* AlMnGe (space group #62), (100) facet, slab thickness = 12.4 Å: r2SCAN average nearest-neighbor distance ⟨d$_{NN}$⟩ 2.601 angstrom, distance between the top and bottom atomic planes of the slab 12.37 angstrom, closest atom–atom distance 2.546 angstrom
* Ni$_4$MnGe, (100) slab, thickness ≈ 11 Å, indices referred to the ordered cell, Au substituted for the outermost Ni: PBEsol average nearest-neighbor distance ⟨d$_{NN}$⟩ 2.464 angstrom, separation of the outermost nuclei along the surface normal 11.68 angstrom, substituent–host NN distance in the slab 2.613 angstrom
* AuAg4In (space group C2/m), (100) surface, 13.0 Å film: r2SCAN average nearest-neighbor distance ⟨d$_{NN}$⟩ 2.849 angstrom, distance between the top and bottom atomic planes of the slab 11.42 angstrom, closest atom–atom distance 2.826 angstrom
* GaZnTa$_4$C$_2$ (space group #187), (11$\bar{2}$0) facet, slab thickness = 4.6 Å: r2SCAN average nearest-neighbor distance ⟨d$_{NN}$⟩ 2.230 angstrom, distance between the top and bottom atomic planes of the slab 3.046 angstrom, closest atom–atom distance 2.041 angstrom
* TaW6 (space group R-3), (10-10) surface, 10.3 Å film: r2SCAN average nearest-neighbor distance ⟨d$_{NN}$⟩ 2.662 angstrom, distance between the top and bottom atomic planes of the slab 9.410 angstrom, closest atom–atom distance 2.521 angstrom
* BiAuPd$_2$, (110) slab, ca. 9 Å thick, outermost gold exchanged for copper: PBEsol average nearest-neighbor distance ⟨d$_{NN}$⟩ 2.685 angstrom, separation of the outermost nuclei along the surface normal 7.439 angstrom, substituent–host NN distance in the slab 2.578 angstrom
* PbFrSb (space group #12), (010) facet, slab thickness = 9.2 Å: r2SCAN average nearest-neighbor distance ⟨d$_{NN}$⟩ 3.229 angstrom, distance between the top and bottom atomic planes of the slab 6.807 angstrom, closest atom–atom distance 2.811 angstrom
* SnAg$_3$, (0001) slab, ca. 7 Å thick, outermost tin exchanged for lead: PBEsol average nearest-neighbor distance ⟨d$_{NN}$⟩ 2.920 angstrom, separation of the outermost nuclei along the surface normal 5.281 angstrom, substituent–host NN distance in the slab 2.981 angstrom